Calculated properties

Compound  Space group  Method  Result
BiRe2O6  C2/c  DFT-r2SCAN  2p orbital population per O atom (occupied states) 4.9; occupied O 2p band center relative to the Fermi level -5.46 eV
Zr9TiIn2  P4/mmm  DFT-r2SCAN  4d orbital population per Zr atom (occupied states) 3.1; occupied Zr 4d band center relative to the Fermi level -1.42 eV; 3d orbital population per Ti atom (occupied states) 2.7; occupied Ti 3d band center relative to the Fermi level -1.14 eV; 5s orbital population per In atom (occupied states) 1.1; occupied In 5s band center relative to the Fermi level -6.28 eV
rhombohedral Rh₃MgTl₂F₁₂  R3̄m  DFT-r2SCAN  6s orbital population per Tl atom (occupied states) 1.9; occupied Tl 6s band center relative to the Fermi level -5.02 eV; 6p orbital population per Tl atom (occupied states) 0.3; occupied Tl 6p band center relative to the Fermi level -5.69 eV; 4d orbital population per Rh atom (occupied states) 7.2; occupied Rh 4d band center relative to the Fermi level -2.93 eV
rhombohedral Hf₃Rb₂OF₁₂  R3̄m  DFT-r2SCAN  4p orbital population per Rb atom (occupied states) 6.0; band center ε_4p − E_VBM of occupied Rb states -6.76 eV; 5d orbital population per Hf atom (occupied states) 1.4; band center ε_5d − E_VBM of occupied Hf states -3.24 eV; 2p orbital population per O atom (occupied states) 4.9; band center ε_2p − E_VBM of occupied O states -0.99 eV
tetragonal Pt₄Sr₂GeSi₃  P4̄m2  DFT-r2SCAN  5d orbital population per Pt atom (occupied states) 9.0; occupied Pt 5d band center relative to the Fermi level -4.06 eV; 4s orbital population per Ge atom (occupied states) 1.5; occupied Ge 4s band center relative to the Fermi level -9.06 eV; 4p orbital population per Ge atom (occupied states) 3.0; occupied Ge 4p band center relative to the Fermi level -3.70 eV
Na2LaYF8  I-4m2  DFT-r2SCAN  5d orbital population per La atom (occupied states) 0.9; band center ε_5d − E_VBM of occupied La states -2.06 eV; 4f orbital population per La atom (occupied states) 0.2; band center ε_4f − E_VBM of occupied La states -1.12 eV; 4d orbital population per Y atom (occupied states) 0.9; band center ε_4d − E_VBM of occupied Y states -2.10 eV
hexagonal Ga₃RuLa₃Ge₂  P6̄2m  DFT-r2SCAN  5d orbital population per La atom (occupied states) 2.1; occupied La 5d band center relative to the Fermi level -2.45 eV; 4f orbital population per La atom (occupied states) 0.2; occupied La 4f band center relative to the Fermi level -1.64 eV; 4d orbital population per Ru atom (occupied states) 7.3; occupied Ru 4d band center relative to the Fermi level -1.93 eV
triclinic C₈H₆ClNO₄  P1̄  r2SCAN+rVV10  2p orbital population per C atom (occupied states) 2.7; band center ε_2p − E_VBM of occupied C states -4.50 eV; 1s orbital population per H atom (occupied states) 0.7; band center ε_1s − E_VBM of occupied H states -4.91 eV; 2p orbital population per O atom (occupied states) 4.4; band center ε_2p − E_VBM of occupied O states -3.02 eV
RhZnGa2  Cmcm  DFT-r2SCAN  4p orbital population per Ga atom (occupied states) 2.3; occupied Ga 4p band center relative to the Fermi level -3.97 eV
trigonal SnMnCdCl₆  P3̄1c  r2SCAN+U+rVV10  5p orbital population per Sn atom (occupied states) 1.3; 3p orbital population per Cl atom (occupied states) 5.6; band center ε_3p − E_VBM of occupied Cl states -2.76 eV
triclinic Ti₂Zr₁₃  P1̄  DFT-r2SCAN  4d orbital population per Zr atom (occupied states) 3.1; occupied Zr 4d band center relative to the Fermi level -1.54 eV; 3d orbital population per Ti atom (occupied states) 2.9; occupied Ti 3d band center relative to the Fermi level -1.19 eV
monoclinic Au₆Ge₂Sb  C2/m  DFT-r2SCAN  5s orbital population per Sb atom (occupied states) 1.8; occupied Sb 5s band center relative to the Fermi level -9.41 eV; 5p orbital population per Sb atom (occupied states) 3.3; occupied Sb 5p band center relative to the Fermi level -3.95 eV
orthorhombic PdPbRbF₆  Imma  DFT-r2SCAN  4d orbital population per Pd atom (occupied states) 7.9; band center ε_4d − E_VBM of occupied Pd states -2.99 eV; 2p orbital population per F atom (occupied states) 5.6; band center ε_2p − E_VBM of occupied F states -3.64 eV
tetragonal AlIn₄Mg₃Ba₂  P4̄m2  DFT-r2SCAN  3p orbital population per Al atom (occupied states) 2.4; occupied Al 3p band center relative to the Fermi level -2.67 eV
triclinic C₁₂H₂₀N₁₂Na₂NiO₁₈  P1̄  r2SCAN+rVV10  2p orbital population per N atom (occupied states) 3.4; band center ε_2p − E_VBM of occupied N states -5.83 eV; 1s orbital population per H atom (occupied states) 0.4; band center ε_1s − E_VBM of occupied H states -8.65 eV
Ba3ZnRuIrO9  P-3m1  DFT-r2SCAN  5d orbital population per Ir atom (occupied states) 6.4; band center ε_5d − E_VBM of occupied Ir states -4.66 eV; 2p orbital population per O atom (occupied states) 5.0; band center ε_2p − E_VBM of occupied O states -3.73 eV
GdYScSbO7  Imma  DFT-r2SCAN  2p orbital population per O atom (occupied states) 5.0; band center ε_2p − E_VBM of occupied O states -2.36 eV
cubic Y₃KF₁₀  -  DFT-r2SCAN  3p orbital population per K atom (occupied states) 6.0; band center ε_3p − E_VBM of occupied K states -9.28 eV; 4d orbital population per Y atom (occupied states) 0.9; band center ε_4d − E_VBM of occupied Y states -2.19 eV; 2p orbital population per F atom (occupied states) 5.6; band center ε_2p − E_VBM of occupied F states -1.37 eV
orthorhombic Al₂AgLa₆  Immm  DFT-r2SCAN  3p orbital population per Al atom (occupied states) 2.1; occupied Al 3p band center relative to the Fermi level -1.33 eV
rhombohedral Zr₆CON₂  R3  DFT-r2SCAN  2p orbital population per N atom (occupied states) 4.1; occupied N 2p band center relative to the Fermi level -4.59 eV
monoclinic NpCu₂Ra₂Se₅  C2/m  r2SCAN+rVV10  3d orbital population per Cu atom (occupied states) 9.7; band center ε_3d − E_VBM of occupied Cu states -2.00 eV; 6d orbital population per Np atom (occupied states) 2.4; 5f orbital population per Np atom (occupied states) 4.0; band center ε_5f − E_VBM of occupied Np states -1.17 eV; 4p orbital population per Se atom (occupied states) 4.9
triclinic C₁₃H₁₀BrN₃O₃  P1̄  r2SCAN+rVV10  2p orbital population per N atom (occupied states) 3.5; band center ε_2p − E_VBM of occupied N states -4.43 eV; 4p orbital population per Br atom (occupied states) 5.0; band center ε_4p − E_VBM of occupied Br states -2.47 eV
triclinic C₄H₄N₆O₇  P1̄  r2SCAN+rVV10  2p orbital population per C atom (occupied states) 2.4; band center ε_2p − E_VBM of occupied C states -4.60 eV; 1s orbital population per H atom (occupied states) 0.6; band center ε_1s − E_VBM of occupied H states -4.54 eV; 2p orbital population per O atom (occupied states) 4.3; band center ε_2p − E_VBM of occupied O states -3.45 eV
CsTaV2O8  P21/m  DFT-r2SCAN  5p orbital population per Cs atom (occupied states) 6.0; band center ε_5p − E_VBM of occupied Cs states -5.66 eV; 5d orbital population per Ta atom (occupied states) 2.3; band center ε_5d − E_VBM of occupied Ta states -3.59 eV; 3d orbital population per V atom (occupied states) 2.9; band center ε_3d − E_VBM of occupied V states -2.93 eV
monoclinic UK₂Si₆O₁₅  C2/c  r2SCAN+U  3p orbital population per Si atom (occupied states) 0.9; band center ε_3p − E_VBM of occupied Si states -7.20 eV; 2p orbital population per O atom (occupied states) 5.1; band center ε_2p − E_VBM of occupied O states -5.24 eV
rhombohedral In₃B₂F₈  R3̄m  DFT-r2SCAN  2p orbital population per F atom (occupied states) 5.5; occupied F 2p band center relative to the Fermi level -6.88 eV
tetragonal Pt₁₄CrTa  P4/mmm  DFT-r2SCAN  5d orbital population per Ta atom (occupied states) 3.7; occupied Ta 5d band center relative to the Fermi level -4.02 eV; 3d orbital population per Cr atom (occupied states) 4.9; occupied Cr 3d band center relative to the Fermi level -2.13 eV; 5d orbital population per Pt atom (occupied states) 8.9; occupied Pt 5d band center relative to the Fermi level -3.50 eV
triclinic C₂₁H₁₅BrOS  P1̄  r2SCAN+rVV10  2p orbital population per C atom (occupied states) 2.8; band center ε_2p − E_VBM of occupied C states -5.09 eV; 1s orbital population per H atom (occupied states) 0.7; band center ε_1s − E_VBM of occupied H states -6.12 eV; 2p orbital population per O atom (occupied states) 4.2; band center ε_2p − E_VBM of occupied O states -5.89 eV
orthorhombic SnHgCu₂Te₂S₂  Fmm2  r2SCAN+rVV10  5p orbital population per Sn atom (occupied states) 2.1; 5s orbital population per Te atom (occupied states) 1.8; occupied Te 5s band center relative to the Fermi level -11.75 eV; 5p orbital population per Te atom (occupied states) 4.6; occupied Te 5p band center relative to the Fermi level -3.16 eV; 3p orbital population per S atom (occupied states) 4.8
monoclinic TlCsF₂  C2/m  DFT-r2SCAN  5p orbital population per Cs atom (occupied states) 5.9; band center ε_5p − E_VBM of occupied Cs states -6.59 eV; 6s orbital population per Tl atom (occupied states) 1.8; band center ε_6s − E_VBM of occupied Tl states -2.69 eV; 6p orbital population per Tl atom (occupied states) 0.6; band center ε_6p − E_VBM of occupied Tl states -2.50 eV
NbS2Br2  C2/m  r2SCAN+rVV10  4d orbital population per Nb atom (occupied states) 3.9; 3p orbital population per S atom (occupied states) 4.1; band center ε_3p − E_VBM of occupied S states -4.09 eV; 4p orbital population per Br atom (occupied states) 5.3; band center ε_4p − E_VBM of occupied Br states -2.84 eV
La3Fe2Ru4  P-1  DFT-r2SCAN  4d orbital population per Ru atom (occupied states) 7.3; occupied Ru 4d band center relative to the Fermi level -1.96 eV